{"formula": "Mg4Ge3Se5Te2", "sg": "R3m, #160", "case": "-3% biaxial strain in the (0001) plane", "xc": "DFT-PBEsol", "volume [Å^3/atom]": 22}
{"formula": "Cu2InBSe4", "sg": "Ama2, #40", "xc": "PET-OMat-S (machine-learned potential)", "volume [Å^3/atom]": 21}
{"formula": "Ir8Ni3 intermetallic", "sg": "C2/m, #12", "case": "at 2.5 GPa", "xc": "DFT (r2SCAN)", "volume [Å^3/atom]": 13}
{"formula": "V3Ag", "sg": "Pm-3m", "case": "at 2.5 GPa", "xc": "DFT-PBEsol", "volume [Å^3/atom]": 14}